First-principles data

* B2 ScAg [Pm-3m], (110) surface, 9.6 Å film: GGA-PBEsol density of states within about 0.2 eV of the Fermi level 1.074 states/eV per atom
* B2 CoFe [Pm-3m], (110) surface, 5.9 Å film: vdW-DF density of states within about 0.2 eV of the Fermi level 0.792 states/eV per atom, spin polarisation near the Fermi level -56.10 %, largest spin moment on one atom 2.949 μB
* Ni2In3, (0001) slab, thickness ≈ 10 Å, Ga substituted for the outermost In: DFT-LDA density of states within about 0.2 eV of the Fermi level 0.434 states/eV per atom
* ordered Zr0.5Ti0.5Si [Pmn2_1], (100) surface, d_slab = 3.7 Å: DFT-LDA density of states within about 0.2 eV of the Fermi level 0.777 states/eV per atom
* B2 CoAl [Pm-3m], (110) surface, 10.0 Å film: LDA (VWN) density of states within about 0.2 eV of the Fermi level 0.595 states/eV per atom
* ordered PdGe0.5Si0.5 [Pmn2_1], (100) surface, d_slab = 7.0 Å: GGA-PBEsol density of states within about 0.2 eV of the Fermi level 0.355 states/eV per atom
* MoReS4 [C2/m], sheet, 2 layers: rev-vdW-DF2 density of states within about 0.2 eV of the Fermi level 0.452 states/eV per atom
* Ca (calcium metal), (110) slab, thickness ≈ 14 Å, Sr substituted for the outermost Ca: GGA-PBEsol density of states within about 0.2 eV of the Fermi level 1.438 states/eV per atom
* W (wolfram), (111) surface, d_slab = 7.3 Å: optB86b-vdW density of states within about 0.2 eV of the Fermi level 0.915 states/eV per atom
* AuAg [R-3m]: GGA-PBE density of states within about 0.2 eV of the Fermi level 0.277 states/eV per atom, mean Fermi velocity 12.90 10⁵ m/s
* CuScAsCl [R3m], sheet, 2 layers: PBE+D3(BJ) density of states within about 0.2 eV of the Fermi level 0.939 states/eV per atom
* TiIrSi2 [P2_1/m], (010) surface, d_slab = 6.0 Å: GGA-PBEsol density of states within about 0.2 eV of the Fermi level 0.702 states/eV per atom